DFT results

WC predicts that Li₂CuGe (lithium copper germanide) (F-43m, No. 216) has a N(E) within ~0.2 eV of EF of 0.269 states/eV per atom and a ⟨vF⟩ of 9.101 10⁵ m/s.
PBEsol predicts that the Mg-Lu-Sc compound Mg₆LuSc (P-6m2, No. 187) has a N(E) within ~0.2 eV of EF of 0.870 states/eV per atom.
revPBE predicts that Sr₂ZrNbO₆ (strontium zirconium niobium oxide) (P4/mmm, No. 123) (pressurized to 16 GPa) has a N(E) within ~0.2 eV of EF of 0.201 states/eV per atom.
PBE gives K₂ZrMoSe₆ (potassium zirconium molybdenum selenide) (P4/mmm, No. 123) (pressurized to 6 GPa) a N(E) within ~0.2 eV of EF of 0.653 states/eV per atom.
SCAN predicts that TaMoC₂ (tantalum molybdenum carbide) (R-3m, No. 166) has a N(E) within ~0.2 eV of EF of 0.429 states/eV per atom and a ⟨vF⟩ of 5.911 10⁵ m/s.
PBE gives Pb₂Zr₂N₃I₃ (Pmm2, No. 25) a N(E) within ~0.2 eV of EF of 0.426 states/eV per atom.
PBE gives AgPd2Sb2 (P-3m1) (at 2 GPa) a N(E) within ~0.2 eV of EF of 0.414 states/eV per atom.
PBE+rVV10L gives a sheet of SnGeS2TeSe (+3% uniaxial strain in its plane, at right angles to a shortest lattice vector, other dimensions held) (remark: doubtful) a N(E) within ~0.2 eV of EF of 0.256 states/eV per atom.